Simulation summary

Compound	System	Functional	Remark	Segregation energy from a substitutional site in bulk RhAl (negative if bound) [eV]
tantalum atom replacing aluminum at the Σ3 [1-10](112) symmetric tilt grain boundary in RhAl of CsCl type	Al substitutional site, 1.3 Å off the boundary plane, 1 solute/0.87 nm²	r2SCAN	not checked against measurements	-0.46